Simulation summary

According to DFT-LDA, HfSeTe [P-3m1] (on the lattice of MoSeTe) has a computed band gap of 0.0 eV.

According to B3PW91, InGaPSb [Pmm2, No. 25] (remark: doubtful: the run may have ended in a false, metastable or unconverged electronic or spin state) has a computed band gap of 0.3 eV.

According to vdW-DF-cx, silicon dioxide [I4/mmm, No. 139] (at p = 6 GPa) has a computed band gap of 6.4 eV. Measurements on SiO2 (amorphous) at ambient pressure find a band gap of 8.9 eV (approximate).

At the BLYP level, Ge3SeTe2 [C2/m, No. 12] (at p = 2 GPa) shows a computed band gap of 0.2 eV.

At the B3PW91 level, half-Heusler HfPdSn [F-43m, No. 216] shows a computed band gap of 1.2 eV.

At the GW (G₀W₀@PBE) level, Ca3AsSb [Pmm2, No. 25] (-1% equibiaxial strain in (001)) shows a computed band gap of 1.5 eV.

According to HSE06@PBE, Y3CCl5 [P-62m] has a computed band gap of 1.9 eV.

At the GW (G₀W₀@PBE) level, B2Al2N3P [Pm, No. 6] shows a computed band gap of 2.3 eV.